First-principles data

- NiPtF6 (space group R-3): r2SCAN+U root-mean-square displacement of Ni along one axis at 298 K 0.082 Å, root-mean-square displacement of Pt along one axis at 298 K 0.074 Å, root-mean-square displacement of F along one axis at 298 K 0.106 Å
- In4GeS3 (space group I4/mmm): r2SCAN root-mean-square displacement of In along one axis at 298 K 0.108 Å, root-mean-square displacement of Ge along one axis at 298 K 0.100 Å, root-mean-square displacement of S along one axis at 298 K 0.104 Å
- double perovskite OsNd2LiO6: r2SCAN root-mean-square displacement of Li along one axis at 298 K 0.122 Å, root-mean-square displacement of Nd along one axis at 298 K 0.073 Å, root-mean-square displacement of Os along one axis at 298 K 0.059 Å, root-mean-square displacement of O along one axis at 298 K 0.082 Å
- NiAs-type CrTe: r2SCAN root-mean-square displacement of Cr along one axis at 298 K 0.114 Å, root-mean-square displacement of Te along one axis at 298 K 0.105 Å
- PtNiS4 (space group P2/m): r2SCAN+rVV10 root-mean-square displacement of Ni along one axis at 298 K 0.081 Å, root-mean-square displacement of Pt along one axis at 298 K 0.076 Å, root-mean-square displacement of S along one axis at 298 K 0.089 Å
- GaSrH5 (space group Pnma): r2SCAN root-mean-square displacement of Sr along one axis at 298 K 0.118 Å, root-mean-square displacement of Ga along one axis at 298 K 0.122 Å, root-mean-square displacement of H along one axis at 298 K 0.199 Å
- CuSr2Cl6 (space group P2_1/c): r2SCAN+rVV10 root-mean-square displacement of Sr along one axis at 298 K 0.122 Å, root-mean-square displacement of Cu along one axis at 298 K 0.132 Å, root-mean-square displacement of Cl along one axis at 298 K 0.131 Å
- Cr5CuSe8 (space group F-43m): r2SCAN root-mean-square displacement of Cu along one axis at 298 K 0.108 Å, root-mean-square displacement of Cr along one axis at 298 K 0.093 Å, root-mean-square displacement of Se along one axis at 298 K 0.095 Å
- Ni4B3 (space group Pnma): r2SCAN root-mean-square displacement of Ni along one axis at 298 K 0.064 Å, root-mean-square displacement of B along one axis at 298 K 0.071 Å
- La2Si2O7 (space group P1): r2SCAN root-mean-square displacement of La along one axis at 298 K 0.074 Å, root-mean-square displacement of Si along one axis at 298 K 0.066 Å, root-mean-square displacement of O along one axis at 298 K 0.089 Å
- AgZn3C4O12 (space group C2): r2SCAN root-mean-square displacement of Ag along one axis at 298 K 0.096 Å, root-mean-square displacement of Zn along one axis at 298 K 0.087 Å, root-mean-square displacement of C along one axis at 298 K 0.080 Å, root-mean-square displacement of O along one axis at 298 K 0.099 Å
- MoSc2O6 (space group P4_2/mnm): r2SCAN root-mean-square displacement of Sc along one axis at 298 K 0.080 Å, root-mean-square displacement of Mo along one axis at 298 K 0.069 Å, root-mean-square displacement of O along one axis at 298 K 0.078 Å
- HfTeO5 (space group C2/c): r2SCAN root-mean-square displacement of Hf along one axis at 298 K 0.055 Å, root-mean-square displacement of Te along one axis at 298 K 0.046 Å, root-mean-square displacement of O along one axis at 298 K 0.084 Å
- ZnMn2S4 (space group Fd-3m): r2SCAN root-mean-square displacement of Zn along one axis at 298 K 0.104 Å, root-mean-square displacement of Mn along one axis at 298 K 0.094 Å, root-mean-square displacement of S along one axis at 298 K 0.100 Å
- ilmenite-type TiZnO3: r2SCAN root-mean-square displacement of Zn along one axis at 298 K 0.081 Å, root-mean-square displacement of Ti along one axis at 298 K 0.067 Å, root-mean-square displacement of O along one axis at 298 K 0.076 Å
- Sr3TeSe2 (space group P-3m1): r2SCAN+rVV10 root-mean-square displacement of Sr along one axis at 298 K 0.099 Å, root-mean-square displacement of Te along one axis at 298 K 0.098 Å, root-mean-square displacement of Se along one axis at 298 K 0.097 Å